Compound	Space group	Method	Electron effective mass in the ab plane [m_e]	Electron mass parallel to the c-axis [m_e]
CaLa2SnO6	R-3	r2SCAN	1.1	0.67